Relaxed structures from a DFT study of interstitial Li at the perfect basal screw dislocation in AlN (P63mc)

They can include metastable forms and reference structures, such as a clean host or a free molecule. Learned potentials proposed many of the starting structures, and made any amorphous part.

The defect in the dipole's cell (Al288LiN288, net moment 1 μB), relaxed in r2SCAN:
577
Lattice="16.2484 -14.9327 1.5532 16.1962 14.9327 -1.5536 0 0 12.4276" pbc="T T T"
N 22.728 7.136 -0.696
Al 10.145 7.735 -0.575
Al 20.945 7.754 -0.505
N 20.94 9.664 -0.471
N 20.87 4.781 -0.415
Al 11.948 5.271 -0.382
N 11.939 7.163 -0.426
N 17.327 7.189 -0.382
Al 15.533 7.771 -0.362
N 15.533 9.665 -0.354
Al 11.949 10.232 -0.426
Al 17.326 10.264 -0.358
N 15.538 4.691 -0.291
Al 17.329 5.294 -0.315
N 17.324 12.159 -0.285
Al 15.532 12.744 -0.25
N 11.928 2.189 -0.169
N 17.325 2.203 -0.153
Al 15.534 2.794 -0.148
N 15.572 -0.295 0.109
Al 17.357 0.308 0.083
N 21.036 -0.35 0.195
Al 11.96 0.288 0.151
N 3.773 2.206 0.189
Al 29.045 2.793 0.183
N 11.964 -2.795 0.349
N 17.357 -2.781 0.292
Al 15.56 -2.193 0.262
N 10.202 -0.308 0.345
N 25.417 2.173 0.342
Al 20.869 -2.271 0.389
Al 10.176 -2.195 0.493
Al 7.441 2.791 0.525
N 10.164 -5.263 0.609
N 7.438 4.689 0.594
Al 25.445 5.279 0.583
Al 22.763 -4.658 0.693
N 22.746 -2.686 0.745
Al 22.827 -0.622 0.83
Al 23.638 7.747 0.826
Al 6.535 -4.676 0.912
Al 23.647 2.774 0.886
N 23.68 4.703 0.942
N 26.407 -5.312 0.973
N 6.522 -2.772 0.951
Al 9.226 5.264 0.967
N 9.217 7.166 0.966
Al 26.42 -2.217 1.119
N 20.015 7.211 1.076
Al 12.842 7.755 1.135
N 12.846 9.647 1.135
Al 20.027 10.254 1.099
N 28.206 -2.81 1.23
Al 4.732 -2.197 1.167
N 9.178 2.187 1.234
N 12.85 4.681 1.196
N 18.225 4.704 1.248
Al 14.641 5.28 1.249
Al 20.01 5.323 1.15
N 14.636 7.174 1.192
Al 18.225 7.784 1.164
N 18.227 9.677 1.184
Al 14.637 10.25 1.204
N 26.453 -0.334 1.329
Al 6.48 0.326 1.304
N 20.015 2.204 1.289
N 14.64 12.145 1.289
Al 18.227 12.743 1.276
N 4.72 -0.298 1.375
Al 28.198 0.29 1.448
N 14.63 2.194 1.421
Al 12.842 2.788 1.37
Al 18.23 2.806 1.373
N 31.777 -0.29 1.451
Al 1.118 0.304 1.468
Al 14.658 0.296 1.642
N 14.644 -12.733 1.676
Al 18.239 -12.132 1.704
N 12.879 -0.301 1.719
N 18.282 -0.292 1.658
Al 20.072 0.326 1.659
N 28.152 2.191 1.732
N 18.255 -10.232 1.845
N 14.661 -2.787 1.83
Al 18.247 -2.191 1.847
Al 4.681 2.81 1.785
N 12.864 -10.244 1.907
Al 14.655 -9.652 1.851
Al 20.045 -9.639 1.936
N 14.655 -7.755 1.914
Al 18.246 -7.168 1.937
N 18.251 -5.273 1.927
Al 14.656 -4.684 1.912
Al 12.868 -2.197 1.874
Al 9.222 0.271 1.889
N 6.436 2.181 1.945
Al 26.363 2.787 1.887
N 20.047 -7.742 2.026
Al 12.858 -7.168 1.978
N 12.865 -5.274 1.99
Al 20.041 -4.699 2.027
N 20.032 -2.805 1.972
N 9.248 -7.751 2.149
N 9.237 -2.775 2.09
N 26.379 4.68 2.093
Al 6.505 5.269 2.14
Al 9.245 -4.679 2.176
Al 23.674 -7.174 2.263
N 23.686 -5.255 2.257
N 23.819 -0.505 2.35
N 7.454 -5.27 2.437
Al 23.786 -2.366 2.441
N 22.723 7.189 2.417
Al 25.519 -4.748 2.524
Al 7.455 -2.187 2.491
Al 22.735 5.291 2.468
Al 10.143 7.735 2.544
N 22.683 2.124 2.613
N 10.157 4.678 2.563
Al 20.933 7.784 2.604
N 20.938 9.68 2.638
N 25.55 -2.871 2.65
N 3.821 -2.779 2.72
N 7.503 -0.291 2.708
N 20.936 4.706 2.687
Al 11.947 5.271 2.725
N 11.938 7.163 2.682
N 17.324 7.186 2.725
Al 15.532 7.77 2.746
Al 11.948 10.228 2.688
Al 17.328 10.261 2.749
Al 29.098 -2.202 2.814
Al 10.152 2.79 2.777
Al 20.934 2.804 2.801
N 15.536 4.689 2.817
Al 17.325 5.292 2.792
N 15.535 9.664 2.755
N 17.326 12.157 2.823
Al 25.494 0.241 2.895
N 11.928 2.188 2.936
N 17.32 2.2 2.948
Al 15.534 12.742 2.859
N 2.025 -0.289 2.995
N 29.107 -0.306 2.981
Al 3.807 0.313 2.978
Al 30.88 0.299 3.03
Al 15.531 2.793 2.956
N 17.34 -12.73 3.233
Al 15.548 -12.139 3.245
N 15.567 -0.296 3.211
Al 17.352 0.306 3.178
N 20.978 -0.323 3.285
Al 11.959 0.287 3.256
N 3.773 2.205 3.296
Al 29.06 2.794 3.293
N 15.559 -10.241 3.389
Al 17.35 -9.649 3.407
N 17.347 -2.785 3.4
Al 15.556 -2.194 3.368
N 10.201 -0.306 3.449
N 25.419 2.163 3.442
N 20.955 -10.222 3.49
Al 11.964 -9.651 3.489
N 11.954 -7.753 3.54
N 17.35 -7.753 3.483
Al 15.553 -7.167 3.468
N 15.558 -5.271 3.468
Al 11.959 -4.687 3.549
Al 17.348 -4.682 3.471
N 11.964 -2.795 3.454
Al 20.966 -2.223 3.527
Al 22.732 0.334 3.533
Al 20.952 -7.182 3.607
N 20.956 -5.287 3.591
Al 10.177 -2.193 3.597
Al 7.442 2.788 3.633
Al 10.156 -7.16 3.685
N 10.164 -5.262 3.715
N 7.439 4.685 3.703
Al 25.451 5.286 3.676
N 22.754 -7.76 3.79
Al 22.752 -4.739 3.818
N 22.732 -2.861 3.858
Al 23.644 7.782 3.939
Al 6.537 -4.669 4.014
Al 23.678 2.816 4.006
N 23.661 4.7 4.007
N 26.404 -5.31 4.099
N 6.523 -2.768 4.056
Al 9.229 5.256 4.077
N 9.221 7.152 4.077
Al 26.432 -2.218 4.248
Al 20.021 5.298 4.239
N 20.02 7.192 4.169
Al 12.84 7.757 4.244
N 12.846 9.648 4.246
Al 20.025 10.265 4.207
N 28.209 -2.814 4.346
Al 4.732 -2.196 4.272
N 9.179 2.186 4.342
N 12.846 4.682 4.304
N 18.228 4.702 4.349
N 14.633 7.175 4.299
Al 18.227 7.778 4.268
N 18.23 9.673 4.291
Al 14.636 10.251 4.312
N 26.448 -0.334 4.42
Al 6.481 0.326 4.411
N 19.994 2.198 4.403
Al 14.636 5.281 4.355
N 14.638 12.146 4.398
Al 18.227 12.746 4.384
N 4.72 -0.297 4.482
N 14.625 2.194 4.525
Al 12.838 2.788 4.476
Al 18.215 2.805 4.475
N 31.783 -0.292 4.564
Al 1.121 0.305 4.577
Al 28.197 0.29 4.552
Al 14.651 0.295 4.744
N 14.654 -12.734 4.786
Al 18.238 -12.134 4.811
N 12.874 -0.302 4.824
N 18.247 -0.297 4.763
Al 20.022 0.313 4.759
N 28.154 2.193 4.836
N 14.658 -2.788 4.936
Al 18.248 -2.196 4.945
Al 4.681 2.807 4.894
N 12.873 -10.242 5.016
N 18.253 -10.235 4.953
Al 14.661 -9.651 4.959
Al 20.044 -9.646 5.047
N 14.656 -7.754 5.021
Al 18.249 -7.166 5.045
N 18.253 -5.271 5.034
Al 14.656 -4.684 5.019
Al 12.866 -2.197 4.98
Al 9.223 0.27 4.997
Al 26.373 2.795 4.989
N 20.044 -7.754 5.142
Al 12.86 -7.166 5.084
N 12.865 -5.272 5.096
Al 20.046 -4.687 5.126
N 20.036 -2.79 5.068
N 6.436 2.179 5.053
N 9.239 -2.769 5.196
N 23.748 -0.332 5.155
N 26.375 4.689 5.187
Al 6.504 5.264 5.25
N 9.242 -7.747 5.254
Al 9.25 -4.669 5.282
Al 23.678 -7.194 5.382
N 23.69 -5.3 5.375
Al 23.689 -2.211 5.387
N 7.457 -5.25 5.544
N 22.723 7.2 5.511
Al 25.482 -4.704 5.628
Al 7.455 -2.186 5.598
Al 22.724 5.307 5.56
Al 10.137 7.751 5.645
N 25.471 -2.806 5.74
N 22.657 2.171 5.657
N 10.157 4.674 5.673
Al 20.93 7.786 5.702
N 20.936 9.681 5.741
N 3.821 -2.773 5.827
N 7.505 -0.291 5.815
N 20.929 4.718 5.793
Al 11.944 5.274 5.833
N 11.932 7.169 5.79
N 17.323 7.188 5.829
Al 11.937 10.239 5.79
Al 29.097 -2.197 5.925
Al 10.153 2.789 5.887
Al 20.903 2.822 5.908
N 15.532 4.692 5.921
Al 17.321 5.295 5.892
Al 15.531 7.772 5.851
N 15.535 9.666 5.862
Al 17.328 10.262 5.854
N 17.325 12.158 5.929
Al 25.442 0.269 5.96
N 11.93 2.187 6.045
Al 15.534 12.745 5.965
N 2.026 -0.288 6.105
N 29.102 -0.302 6.087
Al 3.808 0.314 6.087
Al 30.877 0.301 6.137
N 17.303 2.201 6.05
Al 15.519 2.796 6.06
N 17.343 -12.73 6.342
N 15.548 -0.298 6.317
Al 17.324 0.306 6.279
Al 15.553 -12.138 6.355
N 20.937 -0.292 6.372
Al 11.961 0.287 6.364
Al 22.694 0.358 6.446
N 3.773 2.205 6.405
Al 29.059 2.798 6.401
N 15.562 -10.24 6.498
Al 17.352 -9.647 6.514
N 17.346 -2.786 6.503
Al 15.554 -2.195 6.473
N 25.396 2.193 6.521
N 20.955 -10.228 6.6
Al 11.966 -9.647 6.592
N 17.351 -7.751 6.59
N 11.954 -7.749 6.645
Al 15.555 -7.165 6.576
N 15.558 -5.27 6.575
Al 17.349 -4.681 6.576
N 11.964 -2.793 6.562
Al 20.954 -2.199 6.618
N 10.202 -0.305 6.558
Al 20.958 -7.172 6.712
N 20.965 -5.275 6.692
Al 11.961 -4.685 6.656
Al 10.177 -2.19 6.706
Al 7.443 2.788 6.742
Al 10.159 -7.154 6.791
N 10.165 -5.257 6.819
N 7.439 4.683 6.812
Al 25.455 5.304 6.776
N 22.751 -7.771 6.903
Al 22.759 -4.689 6.892
N 22.734 -2.793 6.897
Al 23.643 7.782 7.047
Al 6.535 -4.662 7.124
Al 23.654 2.866 7.06
N 23.665 4.74 7.075
N 26.391 -5.285 7.193
N 6.522 -2.764 7.164
Al 9.226 5.262 7.179
N 9.215 7.16 7.176
Al 26.402 -2.187 7.333
Al 20.006 5.32 7.34
N 20.014 7.207 7.268
Al 12.839 7.762 7.349
N 12.843 9.654 7.346
Al 20.025 10.264 7.314
N 28.186 -2.8 7.446
Al 4.732 -2.193 7.381
N 12.846 4.683 7.41
N 14.632 7.178 7.406
Al 18.222 7.784 7.374
N 18.228 9.677 7.397
Al 14.634 10.255 7.416
N 26.418 -0.302 7.5
Al 6.482 0.326 7.519
N 9.179 2.186 7.452
N 19.956 2.217 7.5
N 18.216 4.711 7.451
Al 14.636 5.283 7.462
N 14.634 12.15 7.501
Al 18.227 12.747 7.49
N 4.721 -0.295 7.59
N 14.626 2.195 7.637
Al 12.838 2.789 7.585
Al 18.187 2.816 7.577
N 31.78 -0.29 7.671
Al 1.119 0.308 7.685
Al 28.176 0.299 7.651
Al 19.967 0.333 7.835
N 14.653 -12.732 7.893
Al 18.24 -12.132 7.919
N 12.875 -0.301 7.935
N 18.214 -0.298 7.858
Al 14.652 0.296 7.857
N 28.142 2.2 7.936
N 14.658 -2.786 8.044
Al 18.247 -2.195 8.046
Al 4.683 2.811 8.001
N 12.871 -10.239 8.121
N 18.255 -10.232 8.061
Al 14.661 -9.649 8.065
N 14.656 -7.753 8.128
N 18.256 -5.266 8.14
Al 14.656 -4.682 8.126
Al 12.866 -2.196 8.089
N 23.731 -0.294 8.122
Al 9.224 0.271 8.106
Al 26.358 2.808 8.083
Al 20.046 -9.64 8.154
N 20.047 -7.746 8.248
Al 12.86 -7.164 8.192
Al 18.251 -7.162 8.152
N 12.865 -5.271 8.203
Al 20.05 -4.68 8.222
N 20.039 -2.786 8.165
N 6.436 2.179 8.162
N 9.24 -2.769 8.303
N 26.373 4.699 8.285
N 9.246 -7.733 8.357
Al 9.249 -4.67 8.389
Al 23.676 -2.172 8.439
Al 6.507 5.273 8.355
Al 23.674 -7.174 8.48
N 23.681 -5.27 8.468
N 7.456 -5.249 8.65
N 22.612 2.34 8.61
N 22.72 7.201 8.612
Al 25.476 -4.682 8.726
Al 7.455 -2.187 8.708
Al 22.724 5.302 8.658
Al 10.138 7.748 8.74
N 25.456 -2.778 8.837
N 10.156 4.68 8.779
Al 20.929 7.785 8.808
N 20.935 9.681 8.846
N 3.82 -2.773 8.934
N 7.505 -0.292 8.924
N 20.904 4.764 8.898
Al 11.945 5.275 8.94
N 11.933 7.168 8.895
N 17.323 7.192 8.937
Al 11.939 10.241 8.892
Al 29.091 -2.191 9.022
Al 10.153 2.793 8.994
Al 20.863 2.887 8.983
N 15.533 4.692 9.028
Al 17.32 5.299 9.002
Al 15.53 7.774 8.958
N 15.533 9.668 8.966
Al 17.326 10.265 8.961
N 17.323 12.16 9.035
Al 25.412 0.309 9.052
Al 15.532 12.746 9.07
N 2.026 -0.287 9.21
N 29.09 -0.296 9.185
Al 3.807 0.314 9.194
Al 30.868 0.303 9.241
Al 22.563 0.539 9.221
N 11.929 2.189 9.153
N 17.312 2.203 9.168
Al 15.524 2.796 9.173
N 17.341 -12.727 9.45
N 15.559 -0.295 9.432
N 20.887 -0.287 9.412
Al 17.339 0.307 9.398
Al 15.55 -12.136 9.463
Al 11.961 0.288 9.473
N 3.773 2.207 9.511
Al 29.045 2.797 9.507
N 15.56 -10.239 9.606
Al 17.351 -9.645 9.621
N 17.346 -2.781 9.609
Al 15.553 -2.192 9.581
N 25.391 2.206 9.611
N 20.958 -10.221 9.707
Al 11.963 -9.645 9.698
N 17.351 -7.749 9.696
Al 15.554 -7.165 9.683
N 15.559 -5.269 9.682
Al 17.349 -4.679 9.681
N 11.965 -2.793 9.671
Al 20.966 -2.177 9.704
N 10.202 -0.306 9.667
N 11.955 -7.747 9.751
Al 20.962 -7.163 9.815
N 20.972 -5.262 9.794
Al 11.96 -4.685 9.764
Al 10.177 -2.193 9.815
Al 7.442 2.791 9.848
Al 10.158 -7.154 9.901
N 10.164 -5.258 9.927
N 7.439 4.688 9.918
Al 25.447 5.293 9.882
N 22.755 -7.756 10.008
Al 22.762 -4.662 9.987
N 22.759 -2.75 9.999
Al 6.536 -4.672 10.235
Al 23.617 2.825 10.155
N 23.674 4.734 10.154
Al 23.636 7.748 10.165
N 26.394 -5.293 10.281
N 6.523 -2.769 10.272
Al 9.224 5.269 10.284
N 9.213 7.172 10.281
Al 26.411 -2.188 10.431
N 20.011 7.223 10.378
N 12.844 9.652 10.449
Al 20.027 10.253 10.425
N 28.193 -2.798 10.545
Al 4.732 -2.197 10.489
N 12.849 4.682 10.517
Al 20 5.341 10.458
N 14.634 7.177 10.513
Al 12.841 7.76 10.454
Al 18.221 7.79 10.483
N 18.225 9.682 10.505
Al 14.635 10.254 10.522
N 26.393 -0.299 10.594
Al 6.481 0.326 10.626
N 9.178 2.188 10.558
N 20.001 2.214 10.614
N 18.218 4.708 10.557
Al 14.639 5.281 10.571
N 14.636 12.149 10.607
Al 18.227 12.744 10.597
N 4.72 -0.298 10.697
Al 28.163 0.297 10.749
N 14.629 2.195 10.746
Al 12.841 2.789 10.692
Al 18.214 2.811 10.691
N 31.776 -0.289 10.774
Al 1.117 0.306 10.79
N 14.644 -12.73 10.998
Al 18.24 -12.13 11.026
N 12.879 -0.301 11.043
N 18.268 -0.292 10.984
Al 14.656 0.297 10.968
Al 20.042 0.327 10.962
N 28.129 2.197 11.044
Al 18.242 -2.191 11.149
Al 4.682 2.811 11.106
N 12.864 -10.24 11.229
N 18.257 -10.229 11.167
Al 14.656 -9.65 11.173
N 14.655 -7.753 11.235
N 18.254 -5.267 11.246
Al 14.656 -4.682 11.234
N 14.662 -2.786 11.153
N 20.032 -2.791 11.246
Al 12.868 -2.197 11.197
Al 9.223 0.271 11.213
Al 26.333 2.792 11.197
Al 20.047 -9.634 11.26
Al 12.858 -7.167 11.3
Al 18.248 -7.164 11.258
N 12.865 -5.272 11.311
Al 20.045 -4.691 11.317
N 6.436 2.18 11.267
N 20.05 -7.735 11.354
N 9.237 -2.776 11.411
N 26.358 4.686 11.404
N 9.249 -7.74 11.465
Al 9.244 -4.68 11.499
Al 23.779 -2.247 11.548
Li 22.559 0.798 11.536
Al 6.505 5.275 11.459
Al 23.67 -7.158 11.586
N 23.676 -5.237 11.583
N 7.452 -5.269 11.761
Al 25.506 -4.722 11.833
Al 7.455 -2.189 11.815
N 23.88 -0.448 11.839
N 22.674 2.599 11.792
Al 22.732 5.163 11.782
N 25.523 -2.854 11.942
N 10.156 4.683 11.884
N 3.821 -2.78 12.042
N 7.504 -0.292 12.03
Al 29.092 -2.195 12.129
Al 10.152 2.794 12.099
Al 20.901 2.898 12.108
Al 25.49 0.277 12.238
N 2.025 -0.289 12.315
N 29.087 -0.299 12.287
Al 3.807 0.314 12.299
Al 30.868 0.301 12.344
N 17.339 -12.727 12.554
Al 15.547 -12.138 12.567
N 15.559 -10.24 12.711
Al 17.349 -9.647 12.727
N 20.957 -10.221 12.811
Al 11.952 -9.653 12.808
N 17.349 -7.751 12.802
Al 15.553 -7.166 12.789
N 15.56 -5.269 12.788
Al 17.351 -4.68 12.791
N 11.952 -7.754 12.859
Al 20.961 -7.155 12.924
N 20.972 -5.238 12.907
Al 11.958 -4.688 12.871
Al 10.156 -7.163 13.008
N 22.753 -7.751 13.111
